DFT results

crystal & system & method & remark & result \\
\hline
non-crystalline In–Ga–Zn oxide with [In]:[Ga]:[Zn] = 5:1:3 & O atom (bonded to 3 In and 1 Ga; to 2 In and 1 Ga without the defect; 3.52 Å from the defect) at interstitial H (charge -1; as a hydroxyl; nearest metals Zn at 2.6 Å, Zn at 2.6 Å, In at 2.6 Å, In at 2.6 Å and Ga at 2.7 Å) & r2SCAN & not checked against measurements; a learned potential made the glass; metals trap two of the electrons, and in HSE06 such forms are almost never as stable as charge +1; includes a lasting rearrangement of the glass; without the cell's charged background, about 0.2 eV higher per unit of positive charge; with the core hole its sign may differ & initial-state O 1s binding-energy shift (relative to its element's mean in the defect-free film) 0.14 eV; initial-state O 1s binding-energy shift (relative to the same atom without the defect) -0.01 eV \\
α-cristobalite SiO2(101) with 4.9 single silanols per nm² & reaction O-H* + BCl3 → O-BCl2* + HCl (first ligand exchange), 1.63 nm² cell & RPBE//r2SCAN+rVV10 & r2SCAN+rVV10 missed its lab check on barriers; a lower path may exist; other bonds change too & activation barrier (from the adsorbed state) 0.55 eV; overall barrier (largest rise from any state to a later one, desorption included) 0.71 eV \\